First-principles data

1. ZrNiGe half-Heusler, -1.5% (001) biaxial strain: PBEsol (remark: without LO-TO splitting) top optical phonon 263 cm⁻¹
2. Ta2Ni in P4/nmm: MACE-MPA-0 (machine-learned potential) (remark: without LO-TO splitting) top optical phonon 171 cm⁻¹